When AlMe2(OiPr) adsorbed on bare wurtzite ZnO(10-10) (intact molecule, surface coverage 0.75 nm^-2) is calculated with r2SCAN+rVV10, the E_def,surf is 0.55 eV, the deformation energy of the adsorbate is 0.92 eV, the adsorbate-slab interaction energy, excluding deformation energies is -4.71 eV and the ΔEc,nl on adsorption (nonlocal dispersion term) is -0.54 eV. When perovskite SrTiO3:Ba,Hf (6 Ba_Sr + 6 Hf_Ti per 8 f.u.) (Cm (No. 8), one SQS, σij = 0) is calculated with DD-PBE0 on r2SCAN+rVV10 geometries (remark: not checked against measurements), the theoretical band gap is 4.8 eV. When an O atom (bonded to 1 Ga and 3 Zn; 3.28 Å from the defect) at an O vacancy (charge 0; the missing O was bonded to 3 In; nearest metals In at 1.9 Å, In at 2.0 Å, In at 2.6 Å, Ga at 2.7 Å and Ga at 3.2 Å) in a-InGaZnO (In:Ga:Zn = 2:1:3) is calculated with r2SCAN meta-GGA (remark: such values missed their lab check; a learned potential made the glass; the sign means little, as η is near 1), the electric quadrupole coupling constant C_Q of the O-17 nucleus is 1.41 MHz and the asymmetry parameter of the nuclear quadrupole interaction is 0.96. When the product complex of the gas-phase ligand exchange PtH2(MeCp)(CH3) + AlH3 → PtH3(MeCp) + AlH2(CH3) (multiplicity: singlet) is calculated with r2SCAN-D4//ωB97X-D3(BJ) (remark: not checked against measurements), the enthalpy minus the summed enthalpies of the isolated reactants, all at 298 K is -128.3 kJ/mol. We ran HSE06 on r2SCAN+rVV10 geometries on 1L PbSnSeTe (SnS-type, top Sn/Te, bottom Pb/Se) (whole-cell coherent switching, frozen lattice) (remark: not checked against measurements; not at this method's own saddle) and found that its switching barrier Eb is 2.01 meV per 4-atom cell. When an O atom (neighbours Zn at 1.93 Å (which has 4 O), Zn at 2.00 Å (4 O), In at 2.10 Å (5 O), Zn at 2.16 Å (5 O); 2.53 Å from the defect) at an O vacancy (charge +2; the missing O was bonded to 3 In and 2 Zn; nearest metals In at 2.5 Å, In at 2.5 Å, Zn at 2.5 Å, In at 2.6 Å and Zn at 2.7 Å) in amorphous In-Zn mixed oxide with a molar In-to-Zn ratio of 1:5 (convolved with a 1 eV broadening function, energies calibrated on the observed peak of ZnO) is calculated with r2SCAN with a full core hole (remark: such values missed their lab check; a learned potential made the glass), the O K-edge onset energy (σ = 0.25 Mb) is 531.76 eV, the O K-edge absorption centroid position in the 528–548 eV window is 538.30 eV, the X-ray absorption peak energy Ep (O K edge, 1st of 2 peaks) is 535.3 eV and the O K-edge photoabsorption peak location (no. 2 of 2) is 536.8 eV. We ran r2SCAN+rVV10 on the ligand transfer O* + POCl3 → O-POCl2* + Cl*, which hands Cl to a top In atom (originally bonded to 5 O) on bare bixbyite In2O3(111) (1.78 nm² cell) (remark: not checked against measurements) and found that its reactant adsorption energy before reaction (negative means binding) is -1.10 eV. We ran HSE06 hybrid DFT on Re(Zr) in PZT 50/50 in R3m, no. 160 and found that its minimum Re–O interatomic distance in charge state 0 is 1.98 angstrom, its off-center displacement of Re (charge state 0) is 0.18 angstrom, its minimum Re–O interatomic distance in charge state -1 is 1.98 angstrom, its off-center displacement of Re (charge state -1) is 0.16 angstrom, its minimum Re–O interatomic distance in charge state -2 is 2.01 angstrom and its off-center displacement of Re (charge state -2) is 0.13 angstrom.